Calculated properties

* Lu2Pd5B4 [Fmmm]: r²SCAN+SOC enthalpy of formation -0.4 eV/atom
* GaGeTe₃ [P2₁/m]: r²SCAN (remark: doubtful: it includes the strain energy of another functional's geometry) enthalpy of formation -0.1 eV/atom
* Ti₃Ru₅Al₄ [Pmm2]: MACE-MPA-0 (machine-learned potential) enthalpy of formation -0.6 eV/atom
* Rh₅Ni₃ [Cmmm]: PBEsol enthalpy of formation 0.1 eV/atom
* Ba2ScBiSn2O9 [Cmmm]: revTPSS (remark: doubtful: it includes the strain energy of another functional's geometry) enthalpy of formation -2.3 eV/atom
* YTaN₂O [Pmc2₁]: SOGGA enthalpy of formation -2.0 eV/atom
* Ag₂SiTe₃ [Imm2]: r²SCAN enthalpy of formation -0.1 eV/atom
* Sc₂ZnSb₄ [P4̄m2]: r²SCAN enthalpy of formation -0.6 eV/atom
* Nb₆PdGa [P3]: r²SCAN enthalpy of formation -0.2 eV/atom
* VGa [Cmcm]: r²SCAN (remark: doubtful: it includes the strain energy of another functional's geometry) enthalpy of formation -0.2 eV/atom
* VMo₃S₇Se [P3m1]: r²SCAN+D3(BJ) enthalpy of formation -1.0 eV/atom
* In₆AlAsP₂Sb₄ [Cm]: r²SCAN enthalpy of formation -0.3 eV/atom
* P₃AsS₆ [P2₁/m]: PET-OMat-S (machine-learned potential) (remark: doubtful: it includes the strain energy of another functional's geometry) enthalpy of formation 0.0 eV/atom
* PbGe₃ [I4̄2d]: HSE06 (remark: doubtful: it includes the strain energy of another functional's geometry) enthalpy of formation 0.2 eV/atom
* Mg2ZrGeO6 [R3]: r²SCAN enthalpy of formation -2.9 eV/atom
* LaAs₂ [Cmmm]: SevenNet-l3i5 (machine-learned potential) (remark: doubtful: it relaxed to a cell whose proportions differ from the given one's by over 8%) enthalpy of formation -1.0 eV/atom
* Ta₅Nb₅Mn₂ [Pmm2], Pmm2 order with 41% unlike pairs: optB88-vdW (remark: doubtful: it includes the strain energy of another functional's geometry) enthalpy of formation 0.0 eV/atom
* Sc₂Te [P6₃mc]: HSE06 (remark: doubtful: it includes the strain energy of another functional's geometry) enthalpy of formation -0.7 eV/atom
* Fe2NiPdTe8 [C2/m]: PBEsol enthalpy of formation -0.2 eV/atom
* FeRhPt [I4mm]: PBEsol (remark: not the ground state) enthalpy of formation -0.1 eV/atom
* Li2InGaSe2Te2 [Aem2]: PET-OMAD-S+D3(BJ) (machine-learned potential) enthalpy of formation -0.6 eV/atom
* Sc₂Ti₂BiSb [I4mm]: PET-MAD-S 1.6 (machine-learned potential) enthalpy of formation -0.6 eV/atom
* Ba₃Tb₂O₅Cl₂ [I4/mmm]: PBEsol enthalpy of formation -3.1 eV/atom
* Co2Ag [I4/mmm]: PET-OMat-S (machine-learned potential) enthalpy of formation 0.3 eV/atom
* K₂ZrCl₄Br₂ [I4/m]: PBEsol enthalpy of formation -1.9 eV/atom
* Fe₁₀Ga₅Sn [Immm]: PBEsol enthalpy of formation -0.1 eV/atom
* TiCr₅Tl₂ [P4̄m2]: r²SCAN enthalpy of formation 0.7 eV/atom
* Sn₃Pb₃Se₅Te [P4mm]: r²SCAN enthalpy of formation -0.5 eV/atom
* LiSmAg2P2 [P-3m1]: PBEsol enthalpy of formation -0.7 eV/atom
* Zr₄AuHgC₂ [P6̄m2]: MS-B86bl enthalpy of formation -0.7 eV/atom
* Zr₃PtS₄Te₄ [P2/m]: r²SCAN+rVV10 enthalpy of formation -1.0 eV/atom
* Co₅Ge₂Si₃ [P2/m]: PBEsol enthalpy of formation -0.4 eV/atom